Calculated properties

DFT (r2SCAN) predicts that BaGe₂In₂ in P3̄m1, no. 164 has a net magnetization of 0.0 μB per atom.
r2SCANh predicts that In₈O₂₈Si₇Ti in Cm, no. 8 has a net magnetization of 0.0 μB per atom.
DFT (r2SCAN) gives Pb₃Sr₅ in I4/mcm, no. 140 a net magnetization of 0.0 μB per atom.
DFT (r2SCAN) gives B₆CaCo₂ in Immm, no. 71 a net magnetization of 0.0 μB per atom.
r2SCAN+rVV10 gives D8₈ Mn₅Si₃ a net magnetization of 1.7 μB per atom.
DFT (r2SCAN) gives Fe₃Zr in P3m1, no. 156 a net magnetization of 1.6 μB per atom.
DFT (r2SCAN) predicts that S₄Zr₃ in C2/m, no. 12 has a net magnetization of 0.0 μB per atom.
hybrid DFT (HSE06) gives GeN₃P in P2₁, no. 4 a net magnetization of 0.0 μB per atom.